Calculated properties

| Compound | Symmetry | Case | experiment | Functional | Result |
|---|---|---|---|---|---|
| (11-20) ferroelectric LiTaO3 surface | R3c | 7.7 Å thick film | - | SevenNet-0 (machine-learned potential) | surface energy per unit area 1.19 J/m2 |
| SrHfP2 | R-3m | Y atom occupying a Sr lattice site (Y_{Sr}), 1 out of 7 | - | DFT (r2SCAN) | mean density of states in a window of roughly ±0.4 eV centred on EF 0.136 states/eV per atom |
| (001) orthorhombic Ca2Sn surface | - | 14.4 Å thick film | - | DFT-PBE | surface energy per unit area 0.95 J/m2 |
| CaMg3O4 | Pm-3m | - | - | MACE-MPA-0 (machine-learned potential) | formation energy per atom -2.77 eV/atom |
| (11-20) ordered In0.25Ga0.25Al0.5Sb surface | R3m | 11.0 Å thick film | - | DFT-PBE | electron affinity (EA) 4.15 eV |
| ordered Ge0.25Si0.75 | R3m | neutral Si-site vacancy (V_{Si}) (next to 3 Ge and 1 Si), +1% biaxial strain in the (0001) plane (cubic {111}), 52-atom supercell | - | DFT-PBE | calculated E_gap (HOMO-LUMO) 0.000 eV |
| (110) B1 NaI surface | - | 6.8 Å thick film | NaI (Fm-3m): ionisation energy = 7.26 eV (photoelectric threshold) | DFT-PBE | VBM depth below vacuum 5.39 eV |
| ordered HgTe0.75Se0.25 | P-43m | - | - | DFT-PBEsol | νH 0.360 |